Simulation summary

Task: estimate the PBE0-D3(BJ) on r2SCAN+rVV10 geometries result for the reaction Si-O + H2 → Si-H + H-O of one molecule with one Si-O bond in non-crystalline La2Si2O7 (at one 1.63 Å bond picked as typical, with the attacked Si bonded to 4 O, and the leaving O to 1 Si and 2 La at angles of 103° and 134° to the bond) (remark: not checked against measurements; a learned potential made the glass; other bonds change too; the search is unsure in glasses with a metal).
Answer: reactant complex energy with respect to the isolated molecule and the empty glass 0.46 eV

Task: estimate the hybrid DFT (HSE06) result for Pt on Si's site next to S on Si's site in diamond cubic Si [Fd-3m] (charge 0, spin 1, about C3v symmetry, nucleus: Si with 4 Si at 2.36 Å, 7.7 Å from the atom with the most spin, mean of 6 alike) (remark: the ground state is unsure; sensitive to the k-mesh; rough, as it's sensitive to the k-mesh; the isotropic part lacks core polarization).
Answer: smallest-magnitude principal value of the ²⁹Si hyperfine tensor -2.94 MHz, ²⁹Si principal hyperfine coupling constant (intermediate in magnitude) -3.02 MHz and largest-magnitude principal value of the ²⁹Si hyperfine tensor -5.39 MHz

Task: estimate the rev-vdW-DF2 result for the band of the Hf-Cl stretch of Cl bonded to Hf (one mode per cell) at the reacting site after the step HfCl3* → HfCl2* + Cl* (earlier: HfCl4 dissociates at its bond to Cl) on bare m-ZrO2(-111) (1.3 nm² cell) (remark: the product may have lower forms).
Answer: average interatomic distance in the bonds that stretch 2.334 Å

Q: What does HSE06 on r2SCAN+rVV10 geometries give for polar orthorhombic (Pca21) Hf0.5Zr0.5O2 with N on 3.12% of the anion sites and compensating vacancies on 1.56% of the O sites ((111) film at -2% biaxial strain, one quasi-random Hf16Zr16O61N2 cell, uniform polarization reversal with the polar and spacer layers swapping roles) (remark: not checked against measurements)?
A: The ferroelectric switching barrier is 57.0 meV per formula unit.

Task: estimate the r2SCAN+rVV10 result for a Mo atom (bonded to O and 4 Cl, and to N and Ta of the surface) of intact adsorbed MoOCl4 on bare cubic TaN(100), distorted (coverage 0.65 per nm²) (remark: the thin slab distorts; the surface is metastable, as it has a lower form; partly dissociated, with a bond stretched by over 18%; at best metastable, as a reacted form is lower).
Answer: Mo–O bond length 2.02 Å, Mo-Cl bond length (min) 2.38 Å, largest bond length d(Mo–Cl) 2.56 Å, distance from adsorbate Mo to the bonded surface N atom 2.22 Å, distance from adsorbate Mo to the bonded surface Ta atom 2.74 Å and height along the surface normal, measured from the adsorbate-free slab's topmost heavy atom 1.6 Å

Task: estimate the r2SCAN with a full core hole result for an O atom (of a hydroxyl; neighbours Ga at 2.04 Å (which has 5 O), Zn at 2.08 Å (4 O); H at 0.979 Å; 0.98 Å from the defect) at interstitial H (charge +1; as a hydroxyl; nearest metals Ga at 2.4 Å, Zn at 2.5 Å, Zn at 2.6 Å, Zn at 2.8 Å and Ga at 2.9 Å) in Ga-Zn-O in the amorphous phase (Ga:Zn at. ratio 1:2) (1 eV broadening, energy scale calibrated to ZnO's measured peak) (remark: such values missed their lab check; a learned potential made the glass; includes a lasting rearrangement of the glass).
Answer: O K-edge absorption onset at a cross section of 0.25 Mb 533.49 eV, center of gravity of the O K-edge absorption from 528 to 548 eV 539.14 eV, E_peak (O K-edge XAS, peak 1 of 2) 535.3 eV and energy of the 2nd of 2 peaks in the O K-edge XANES 537.4 eV

Task: estimate the ωB97M-V/SMD//B3LYP-D4 result for the second saddle point on the aqueous OH⁻ cleavage path of the Si-Si bond of Si(OH)3-SiH(SiH3)2 (cluster model of silicon) (3 further explicit waters, etchant at 1 mol/L, associative path; at this point: Si-Si breaks).
Answer: WBI of the Si–Si bond to the leaving group 0.49, central Si atomic charge (IAO) 1.73 e and partial charge on the leaving silicon from intrinsic atomic orbital analysis -0.29 e

Q: What does ωB97M-V/SMD//B3LYP-D4 give for the aqueous SiF3-OPO(OH)2 + H3PO4 reaction (Si–O cleavage, cluster model of phosphosilicate glass) (3 further explicit waters, etchant at 1 mol/L, associative path) (remark: this method missed its lab check)?
A: The gas-phase electronic contribution to the activation free energy at 25 °C is -39.5 kJ/mol, the solvation part of ΔG_act (continuum model, T = 25 °C) is 91.1 kJ/mol, the zero-point energy contribution to the Gibbs free energy of activation at 25 °C is -3.9 kJ/mol, the thermal enthalpy contribution to ΔG‡ at 25 °C is -0.8 kJ/mol and the contribution of the entropy of activation to ΔG‡ at 25 °C (−TΔS‡) is -0.4 kJ/mol.

Q: What does DFT (r2SCAN) give for an O vacancy with added NH near the interface of amorphous SiO2 on amorphous InGaZnO4 (1.6 Å into the amorphous SiO2 from interface 1) (remark: one site in one model; a nearby site is lower; a lower state of another sort isn't counted; the passivant doesn't stay bonded at the defect; not checked against measurements)?
A: The free-radical NH binding energy (positive for binding), total charge +1 unchanged is 5.42 eV.

Task: estimate the r2SCAN+rVV10 result for CoCp(CO)2 adsorbed on bare Pd(111) (coverage 0.95 per nm², intact).
Answer: q_ads (Bader, net) 0.04 e and ΔΦ -0.83 eV

Task: estimate the r2SCAN+rVV10//rev-vdW-DF2 result for the step SiF2N(CH3)2* → N(CH3)2* + SiF2* on the (131) surface of C54-TiSi2 (a < b < c) with Si/Ti termination (remark: the same calculation in rev-vdW-DF2 missed its lab check).
Answer: energy barrier for the surface reaction from the adsorbed initial state 0.59 eV

Q: What does LAK with a full core hole on r2SCAN geometries give for an O atom (of a hydroxyl; neighbours Zn at 1.89 Å (which has 4 O), Zn at 2.04 Å (5 O), In at 2.30 Å (6 O); H at 0.970 Å; 0.97 Å from the defect) at interstitial H (charge +1; as a hydroxyl; nearest metals Zn at 2.3 Å, Zn at 2.4 Å, Ga at 2.5 Å, In at 2.9 Å and In at 2.9 Å) in amorphous multicomponent oxide with In, Ga and Zn cations in a mole ratio of 2:1:3 (1 eV broadening, energy scale calibrated to ZnO's measured peak) (remark: such values missed their lab check; a learned potential made the glass)?
A: The O K-edge absorption onset at a cross section of 0.25 Mb is 533.60 eV, the center of gravity of the O K-edge absorption from 528 to 548 eV is 539.68 eV, the E_peak (O K-edge XAS, peak 1 of 3) is 535.8 eV, the energy of the 2nd of 3 peaks in the O K-edge XANES is 539.4 eV and the hν at O K-edge XAS peak 3 of 3 is 542.2 eV.